Computed values

HSE06, on r²SCAN's cells predicts that K4CdP2 [R-3m] has a pressure coefficient dE_g/dp of the HSE06 bandgap of 127 meV per GPa and a dE_g/d(ln V) (HSE06) of -2.25 eV.